{"compound": "amorphous In-Ga-Zn oxide (In:Ga:Zn = 1:1:2)", "system": "Zn atom (bonded to 4 O; 2.78 Å from the defect) at an O vacancy with one H 2.2 Å away (charge -1; as H on metal; the missing O was bonded to 2 Ga and 1 Zn; the metals nearest to the vacant site are Ga at 1.6 Å, Zn at 1.7 Å, Ga at 2.7 Å, Zn at 3.1 Å and Zn at 3.2 Å)", "method": "LAK on r2SCAN geometries", "remark": "such values missed their lab check; a learned potential made the glass; metals trap two of the electrons, and in HSE06 such forms are almost never as stable as charge +1; includes a lasting rearrangement of the glass", "⁶⁷Zn quadrupolar coupling constant C_Q [MHz]": 10.8}